Within PBEsol ΔSCF on r²SCAN+rVV10 geometries, a surface Hf atom (bonded to 3 O and 4 F, and to I of the adsorbate; 2.3 Å below the adsorbate-free surface's top heavy atom) beside intact adsorbed HfI4 on fluorinated monoclinic HfO2(-111), with 18.3 F per nm² (coverage 0.76 per nm²) (remark: its lab check passed, but had no case like this; the surface is metastable, as it has a lower form; at best metastable, as a reacted form is lower; a bond of the surface opens; less sure, as electrons probably drifted into a level that the hole pulls down; less sure for a transition metal in a compound) is found to have a Hf 4f7/2 chemical shift referenced to the substrate's own Hf 4f7/2 line of 0.66 eV.